{"compound": "WSi2 film grown by thermal ALD from sequential WCl5 and SiH2I2 exposures, in that order, on Si-terminated tetragonal-phase WSi2(112)", "system": "doses: 10 Pa for 2 s then 100 Pa for 10 s, with 5 s purges", "method": "a mean-field microkinetic model on RPBE//rev-vdW-DF2 (worse than guessing on published processes)", "remark": "this model missed its lab check; some by-products' volatility is assumed; saturation is unsure, as dense layers rebuild the surface; no growth of WSi2; that may be false, as this functional puts deposition too far uphill; not yet steady", "net Si growth per cycle (100 °C) [atoms/nm²]": -0.012, "net W growth per cycle (100 °C) [atoms/nm²]": 0.00, "net Si growth per cycle (200 °C) [atoms/nm²]": 0.00, "net W growth per cycle (200 °C) [atoms/nm²]": 0.030, "net Si growth per cycle (300 °C) [atoms/nm²]": -0.13, "net W growth per cycle (300 °C) [atoms/nm²]": -0.064}
{"compound": "thermal ALD of TiSi2 on Si-terminated C54-TiSi2(111) from Ti(N(CH3)2)3Cp, then SiH2I2", "system": "doses: 10 Pa for 2 s then 100 Pa for 10 s, with 5 s purges", "method": "a mean-field microkinetic model on r2SCAN+rVV10//rev-vdW-DF2 (worse than guessing on published processes)", "remark": "this model missed its lab check; the model has no sink for the precursor's carbon, so any that stays limits growth; saturation is unsure, as dense layers rebuild the surface; no growth of TiSi2, with solid SiC favoured; that may be false, as this functional puts deposition too far uphill", "net Si growth per cycle (400 °C) [atoms/nm²]": 0.00, "net Ti growth per cycle (400 °C) [atoms/nm²]": 0.00}
{"compound": "thermal ALD of TaSi2 on Si-terminated TaSi2(10-12) using Ta(N(CH3)2)5 followed by Si2H6", "system": "doses: 10 Pa for 2 s then 100 Pa for 10 s, with 5 s purges", "method": "a mean-field microkinetic model on rev-vdW-DF2 (worse than guessing on published processes)", "remark": "this model missed its lab check; the model has no sink for the precursor's carbon, so any that stays limits growth; saturation is unsure, as dense layers rebuild the surface; no growth of TaSi2, with solid SiC favoured; that may be false, as this functional puts deposition too far uphill", "net Si growth per cycle (200 °C) [atoms/nm²]": 0.00, "net Ta growth per cycle (200 °C) [atoms/nm²]": 0.00, "net Si growth per cycle (300 °C) [atoms/nm²]": 0.00, "net Ta growth per cycle (300 °C) [atoms/nm²]": 0.00}